Simulation summary

We ran HSE06 on r2SCAN+rVV10 geometries on Pca2₁ Hf0.25Zr0.75O2 with 6.25% Si on the cation sites (zero external stress, single Zr23Hf7Si2O64 SQS cell, concerted ferroelectric switching by O migration across the cation layers via Pbcm) (remark: not checked against measurements; a more distorted form of the stress-free polar phase is lower) and found that its switching barrier is 192.9 meV per formula unit. We ran r2SCAN on Hf0.5Zr0.5O2 (polar orthorhombic Pca2₁) doped with Sr on 3.12% of the cation sublattice and charge-balanced by vacancies on 1.56% of O sites ((111) film, 0% biaxial strain, Zr16Hf15SrO63 SQS cell, homogeneous polarization switching via the tetragonal phase) (remark: not checked against measurements) and found that its switching barrier is 57.3 meV per formula unit, its energy of the reversed state relative to the start, with the dopants left in place is 28.6 meV per formula unit and its spontaneous polarization (half the charge switched along c) is 47.1 μC/cm². We ran HSE06 on r2SCAN+rVV10 geometries on polar orthorhombic ZrO2 (S.G. 29, Pca21), 1.56% O site vacancies, uncompensated ((111) film at +2% biaxial strain, Zr32O63 cell, lowest unconstrained path found for polarization reversal in 32 formula units) (remark: not checked against measurements; the saddle is unconfirmed; a path that begins at a vacancy wasn't tried) and found that its switching barrier is 22.3 meV per formula unit. When Hf0.5Zr0.5O2 (polar orthorhombic, No. 29) doped with Y on 3.12% of cation sites and H on 1.56% of anion sites (fully relaxed, one Zr16Hf15YO63H SQS, uniform switching through the tetragonal P4_2/nmc structure) is calculated with r2SCAN+rVV10 (remark: not checked against measurements), the switching barrier is 57.9 meV per formula unit, the energy of the reversed state relative to the start, with the dopants left in place is 8.0 meV per formula unit and the spontaneous polarization (half the charge switched along c) is 51.8 μC/cm².